LaRhNiSi2(100) surface (space group I-4m2), film thickness 6.1 Å by DFT (PBEsol) -> surface energy 1.63 J/m²
Cu2GeS3(110) surface (space group Cmc2_1), film thickness 11.1 Å by HSE06 hybrid DFT -> surface energy 0.36 J/m²
Hf8Al(001) surface (space group I4/mmm), film thickness 6.4 Å by optB88-vdW (remark: doubtful: it includes the strain energy of another functional's geometry) -> surface energy 1.92 J/m²
LaAuSi(11-20) surface (space group P-6m2), film thickness 10.8 Å by PET-OMat-S (machine-learned potential) -> surface energy 1.13 J/m²
CsCl-type YbIr(110) surface, film thickness 11.6 Å by DFT (PBEsol) -> surface energy 1.54 J/m²
Mo2RhNi(110) surface (space group Pmmm), film thickness 6.6 Å by PET-OMat-S (machine-learned potential) -> surface energy 2.28 J/m²
GaAl3N2P2 (space group Cm), (010) surface, 6.9 Å film by MS-PBEl (remark: doubtful: it includes the strain energy of another functional's geometry) -> surface energy 0.31 J/m²
Mg4NiAu2(10-10) surface (space group R-3m), film thickness 6.4 Å by DFT (PBEsol) -> surface energy 1.18 J/m²